LaY5In6 in Immm; r²SCAN; elastic tensor component C11 108 GPa; elastic tensor component C12 53.7 GPa; elastic tensor component C13 16.6 GPa; elastic tensor component C22 70.2 GPa; elastic tensor component C23 53.2 GPa; elastic tensor component C33 107 GPa